Calculated properties

| Formula | Symmetry | System | Theory | Remark | Result |
|---|---|---|---|---|---|
| bare amorphous InGaZnO4 | - | F atom (in ClF2; bonded to Cl, and to In of the surface) of reacted ClF3 (split into ClF2 (on In and O) and F (on Zn)), coverage 0.86 per nm² | r2SCAN ΔSCF on r2SCAN+rVV10 geometries | not checked against measurements; one small patch, and a learned potential made the glass; other products may be lower; less sure, as electrons probably drifted into a level that the hole pulls down | core-level F 1s binding-energy shift (relative to F bonded to Cl in gaseous ClF3, a mean over 3 such atoms) -2.24 eV; final-state (screening) part of the F 1s shift (relative to F bonded to Cl in gaseous ClF3, a mean over 3 such atoms) -1.84 eV |
| unsupported orthorhombic GeO₂(110) film (α-PbO₂ type, Pbcn, 4 cation layers) | - | indexed in a 4.3 × 5.3 × 4.8 Å basis, double-sided HF adsorption, 2 per side per 33 Å² cell | r2SCAN+rVV10 | not checked against measurements; sensitive to the arrangement of H; the k-mesh can miss a band edge | electron affinity (from the bulk band edge, mean of both faces) 5.82 eV |
| rhombohedral Bi₃SbTe₆ | #166 | fluorine interstitial, chemically ordered alloy | r2SCAN+rVV10 with HSE06 band edges | a lower state may be missing; spin-orbit coupling matters here, and is left out; a charge may not be stable; this method missed its lab check | transition level above valence band (+1/-1) 0.05 eV; transition level below conduction band (+1/-1) 0.65 eV |
| ferroelectric orthorhombic hafnium dioxide | - | titanium–hydrogen defect pair (Ti_Hf–Hᵢ), charge state -2, C1 symmetry | PBEsol at r2SCAN's lattice | - | mean distance from H to 2 Hf neighbours (for the defect's H) 1.966 Å |
| monoclinic gallia | - | magnesium–magnesium defect pair (Mg_Ga–Mg_Ga), charge 0, spin 1, on the Ga site with 4 O at a mean 1.84 Å and the Ga site with 6 O at a mean 2.00 Å, about C1 symmetry, nucleus: Ga with 4 O at 1.81 to 1.90 Å, 4.82 Å from the atom with the most spin | HSE06 hybrid DFT | - | quadrupole coupling eQVzz/h of ⁶⁹Ga 29.5 MHz; field-gradient asymmetry η 0.63; net spin on the atom (in its Voronoi cell) -0.006 electrons; net s spin on the atom (in its PAW sphere) -0.004 electrons; net p spin on the atom (in its PAW sphere) -0.008 electrons; net d spin on the atom (in its PAW sphere) 0.004 electrons |
| vacancy-compensated Er-doped Pca2₁ ZrO₂, Er on 6.25% of cation sites and vacancies on 1.56% of O sites | - | (001) thin film, in-plane biaxial strain 0%, one Zr₃₀Er₂O₆₃ quasirandom supercell, homogeneous ferroelectric switching with the path passing through the tetragonal polymorph | DFT-LDA | not checked against measurements | switching barrier 27.7 meV per formula unit; energy of the reversed state relative to the start, with the dopants left in place 11.3 meV per formula unit; spontaneous polarization (half the charge switched along c) 50.7 μC/cm² |
| Nb_i in a-SiN:H ([H] = 20 at.%) | - | charge state +2, ground-state site in each structural model, averaged over models | r2SCAN meta-GGA | the glass is a bond-switching model | Bader charge of Nb 2.02 e; net spin moment 1 μB |
| Ti | P63/mmc | free-standing 2.32 nm thick (0001) film, 10 atomic layers, 300 K, current along [1-100] | r2SCAN meta-GGA | not checked against measurements; magnetic here, unlike the bulk, perhaps spuriously; functionals differ widely on its moments | ballistic conductance per width (Fermi level shifted by -0.2 eV) 14.8 G₀/nm; ballistic conductance per width (Fermi level shifted by -0.1 eV) 15.0 G₀/nm; ballistic conductance per width (Fermi level shifted by +0.1 eV) 19.4 G₀/nm; ballistic conductance per width (Fermi level shifted by +0.2 eV) 24.9 G₀/nm |
| V2N | P-31m | Re on V's site | r2SCAN meta-GGA | not checked against measurements | solution energy (against bulk Re and bulk V) 1.82 eV |
| COOH on Ir(111) precovered with C5HF6O2 (hfac) at 1.9 per nm² | - | 1.61 nm² cell, hfac: hexafluoroacetylacetonate | RPBE//rev-vdW-DF2 | the same calculation in rev-vdW-DF2 missed its lab check on clean surfaces; the clean surface's cell may differ in width | change in adsorption energy from the clean surface (positive if weaker) 0.71 eV |
| HNMe2 adsorbed on bare tetragonal SrTiO3(001), TiO2-ended | - | 0.83 intact molecules per nm² | r2SCAN+rVV10 | the real surface's reconstruction is left out | adsorption energy (negative if bound) -1.55 eV |
| C-type yttrium(III) oxide | - | calcium–fluorine defect pair (Ca_Y–F_O), lowest-energy structure taken separately for each charge | HSE06 hybrid DFT | the supercell may bias an open shell's anisotropy; not checked against measurements | slope of the formation energy with tensile biaxial strain in the (001) plane (charge +1, Fermi level at the valence band top, minimum over orientations) -60 meV/%; slope of the formation energy with tensile biaxial strain in the (001) plane (charge +1, Fermi level at the valence band top, maximum over orientations) -24 meV/%; slope of the formation energy with tensile strain under uniaxial stress along [110] (charge +1, Fermi level at the valence band top, minimum over orientations) -27 meV/%; slope of the formation energy with tensile strain under uniaxial stress along [110] (charge +1, Fermi level at the valence band top, maximum over orientations) -6 meV/% |
| bare Cu(100) substrate | - | ordered monolayer of the phosphonic acid C12H24F3O3P (R-PO(OH)2 → RPO3H* + ½ H2, R = 12,12,12-trifluorododecyl), Γ = 3.94 molecules nm⁻², 1/cell | optB88-vdW on rev-vdW-DF2 geometries | not checked against measurements | reaction energy per molecule (from the uncoated surface and the gas, negative if favourable) -3.20 eV |
| clean In₂O₃(111) (bixbyite, space group Ia-3) | - | O atom (bonded to Mo, and to In of the surface) of intact adsorbed MoO2Cl2, surface coverage 0.56 nm⁻² | r2SCAN on r2SCAN+rVV10 geometries | at best metastable, as a reacted form is lower; less sure, as electrons probably drifted into a level that the hole pulls down | Bader charge of O (with the core hole, counting its charge) -0.62 e; adsorbate's gain of Bader electrons with the core hole (which overstates the charge transfer) 0.34 |
| Hf(NH₂)F₄ adsorbate on the Hf/N-terminated HfN(100) facet | - | - | optB88-vdW//rev-vdW-DF2 | the same calculation in rev-vdW-DF2 missed its lab check | formation energy (against Hf(s), HF(g), NH3(g) and H2(g)) -12.45 eV |
| Mo(110), with half a layer of O in threefold hollows (2×1) | - | O atom (in C4H10O3P; bonded to P, and to 2 Mo of the surface) of reacted BuPO3H2 (split into C4H10O3P (on Mo) and H (on O)), coverage 0.55 per nm² | RPBE ΔSCF on r2SCAN+rVV10 geometries | not checked against measurements; other products may be lower | core-level O 1s binding-energy shift (relative to O bonded to P in gaseous BuPO3H2, after adding the adsorbate-free surface's work function) 0.01 eV |
| SiH₂I₂(ad) → SiHI₂(ad) + H(ad) on Co/Si-terminated CoSi(100) precovered with CO at 3.4 × 10¹⁴ cm⁻² | - | A = 1.17 nm² | optB88-vdW//rev-vdW-DF2 | the same calculation in rev-vdW-DF2 missed its lab check on clean surfaces' barriers; an adsorbed state may be short-lived | activation barrier from the adsorbed reactant 0.27 eV |
| WO₃(001) (monoclinic, clean surface) | - | ordered monolayer of the carboxylic acid C7HF5O2 (R-COOH → RCOO* + H*, R = pentafluorophenyl, H* on a surface anion) | r2SCAN+rVV10 on rev-vdW-DF2 geometries | not checked against measurements; a small difference, which magnifies errors; at one density or more, protons moved, so the layer isn't quite the equation's product | reaction energy per added molecule (on going from 1.84 to 3.69 per nm², negative if favourable) -1.6 eV |
| wet-chemical oxidation by aqueous ClO⁻ of the Si-Si bond of SiH(OH)-Si on a Si(100)-like edge of a 10-atom Si cage cluster passivated with H | - | multistep oxidation in 1 M etchant with 3 extra explicit solvent waters | PBE0-D3(BJ)/SMD//B3LYP-D4 | this method missed its lab check; the change with temperature is unreliable; only the oxidant's O transfer was searched, and its Cl transfer may be much faster | log10 of the Eyring rate per bond in s⁻¹ (80 °C, 1 mol/L of etchant) 4.9 |
| the reaction Rh(acac)(cod)* → Rh(CH3C(O)CHC(CH2)O)(cod)* + H* on Rh(111) precovered with 23.5 B per nm² | - | 1.57 nm² cell, acac: acetylacetonate, cod: 1,5-cyclooctadiene | harmonic transition-state theory on rev-vdW-DF2 | this method missed its lab check on clean surfaces' barriers; the layer has a lower arrangement that the search missed; the surface itself rearranges; the search may have missed a lower arrangement of the layer; may be too fast, as any rise to the separated fragments isn't counted | log10 of the reaction probability per collision from the gas (300 °C) 0.0 |
| the gas-phase dissociation TiF4(NCMe)⁻ (in loosely held pieces) → TiF3(NCMe)⁻ (rearranged) + F | - | NCMe: acetonitrile | ωB97M-V//ωB97X-D3(BJ) | not checked against measurements; the ion may have a lower form | dissociation energy at 0 K 5.17 eV |
| interstitially incorporated Mo in amorphous Y₂Si₂O₇ | - | net charge +1, Fermi energy at midgap, cell average over ground-state sites | r2SCAN+rVV10 on r2SCAN geometries | not checked against measurements; a learned potential made the glass | solution energy (against bulk Mo) 2.71 eV; solution energy (against a free Mo atom) -3.28 eV |
| gaseous MgH(NiPr2) | - | name: (diisopropylamido)hydridomagnesium | CCSD(T)//ωB97X-D3(BJ) | not checked against measurements | vertical ionization energy 7.38 eV; adiabatic ionization energy 7.10 eV |
| amorphous Ta3N5 | - | reaction Ta-N + NH3 → Ta-NH2 + H-N of one molecule with one Ta-N bond, at one 2.04 Å bond picked as typical, with the attacked Ta bonded to 6 N, and the leaving N to 4 Ta at angles of 99°, 112° and 127° to the bond | rev-vdW-DF2 on r2SCAN+rVV10 geometries | barely checked against measurements; a learned potential made the glass; other bonds change too; probably about 0.2 eV too low, to judge by coupled cluster on molecules; the search is unsure in glasses with a metal; the attacked bond doesn't fully break | transition-state energy (relative to the free gas and the empty glass) 2.64 eV |
| tetragonal dititanium nitride | #136 | lanthanum replacing titanium | optB86b-vdW on r2SCAN geometries | not checked against measurements | solution energy (against bulk La and bulk Ti) 4.12 eV |
| RhAl(001)/PbZr₀.₅Ti₀.₅O₃(001)/RhAl(001) capacitor (P4mm film, Rh-terminated electrodes) under short-circuit boundary conditions | - | 16 cation planes thick, ending in (Zr,Ti)O2 below and PbO above, ordered alloy, CsCl-type RhAl strained to fit the film, abrupt single-domain model | RPBE on r2SCAN+rVV10 geometries | not checked against measurements; the electrode is strained by up to 5.2% | energy difference between the polarities (polarized up minus down) -1.29 J/m² |
| clean rutile TiO₂ (110) surface | - | ordered monolayer of the phosphonic acid C11H23O3P (R-PO(OH)2 → RPO3H* + H*, R = undec-10-enyl, H* on a surface anion), Γ = 2.61 molecules nm⁻², 1/cell | rev-vdW-DF2 | this kind of calculation missed its lab check; sensitive to the slab's thickness; such tilts were far too large | tilt of the tails from the surface normal 63 degrees |
| amorphous indium gallium zinc oxide with an atomic ratio of In:Ga:Zn = 2:3:1 | - | In atom (bonded to 6 O; 2.78 Å from the defect) at interstitial H (charge -1; as a hydroxyl; nearest metals Zn at 2.2 Å, In at 2.4 Å, In at 2.6 Å, In at 2.8 Å and Ga at 3.3 Å) | LAK on r2SCAN geometries | such values missed their lab check, which had only other elements; a learned potential made the glass; metals trap two of the electrons, and in HSE06 such forms are almost never as stable as charge +1 | quadrupole coupling C_Q of ¹¹⁵In -380 MHz |
| otherwise H-covered diamond(001)-2×1 | - | reaction B(CH3)3(g) → B(CH3)2* + CH3* (dissociative adsorption) at the two atoms of one dimer (bare C and bare C), 1.01 nm² cell | transition-state theory on ωB97M-V//r2SCAN+rVV10 | r2SCAN+rVV10 missed its lab check on barriers | log10 of the rate of crossing the barrier in s⁻¹ (from the gas at 1 Torr, per free site, 700 °C) -2.4; log10 of the rate of crossing the barrier in s⁻¹ (from the gas at 1 Torr, per free site, 900 °C) -2.1; log10 of the rate of crossing the barrier in s⁻¹ (from the gas at 1 Torr, per free site, 1100 °C) -1.8; log10 of the rate constant of crossing the barrier in s⁻¹ (from the adsorbed state, 700 °C) 6.6; log10 of the rate constant of crossing the barrier in s⁻¹ (from the adsorbed state, 900 °C) 7.2; log10 of the rate constant of crossing the barrier in s⁻¹ (from the adsorbed state, 1100 °C) 7.6 |
| hexagonal gallium(III) nitride | - | iron–tin defect pair (Fe_Ga–Sn_Ga), charge +1, spin 5/2, about Cs symmetry, nucleus: Fe with 4 N at 1.95 to 1.99 Å, part of the defect and with the most spin | PBEsol on HSE06 geometries | - | net spin on the atom (in its Voronoi cell) 3.822 electrons |
| CH₃CH₂OH* → CH₃CHOH* + H* on Ru(0001) with 1.3 1,5-cyclooctadiene molecules per nm² preadsorbed | - | 1.59 nm² cell, cod: 1,5-cyclooctadiene | rev-vdW-DF2 | - | C-H distance in the transition state (breaking bond) 1.49 Å; magnitude of the transition state's imaginary frequency (rigid slab) 909 cm-1; net Bader charge on the adsorbate in the transition state -0.18 e; zero-point correction to the forward barrier -0.16 eV |
| clean α-quartz SiO₂(0001) terminated with Si–O–Si bridges | - | reaction GaMe3 → GaMe2* + Me* (dissociative adsorption), simulation cell of area 1.44 nm² | transition-state theory on rev-vdW-DF2//r2SCAN+rVV10 | r2SCAN+rVV10 missed its lab check on barriers; may be largely strain | log10 of the rate constant of crossing the barrier in s⁻¹ (from the adsorbed state, 300 °C) -14.4; log10 of the rate constant of crossing the barrier in s⁻¹ (from the adsorbed state, 400 °C) -10.6 |